Computed values

Crystal  Symmetry  System  Theory  Remark  Result
triclinic CdAl₂SeTe₃  No. 1  under uniaxial strain of +3% in the [010] direction, other dimensions fixed  GGA-PBEsol  -  static dielectric constant 11
trigonal Sn₂Ge₇Si₃  No. 156  -  PET-OMat-S (machine-learned potential)  -  volume 25 Å³/atom
orthorhombic Ta₂Co₃Al  No. 65  -  GGA-PBEsol  -  lowest optical phonon at the zone centre (negative if imaginary) 36.65 cm⁻¹
orthorhombic Cs₂Pd₂PtSe₄  No. 69  -  GGA-PBEsol  without LO-TO splitting  highest zone-center phonon frequency 250 cm-1